Compound; Symmetry; Case; Theory; Result
AlCdIO₆; #163; at 300 K; r²SCAN; "median free path ℓ of the phonons that carry heat 35 nm; thermal-conductivity-weighted median phonon group velocity 3.0 km/s; median relaxation time of heat-carrying phonons 11 ps"
La₃VO₈H₃; #11; -; r2SCAN+U and HSE06; "frequency of the strongest IR mode 492 cm-1; intensity of the strongest IR band 1350 km/mol; combined IR intensity of all vibrational modes 10498 km/mol; highest polar longitudinal optical phonon frequency 3767 cm-1"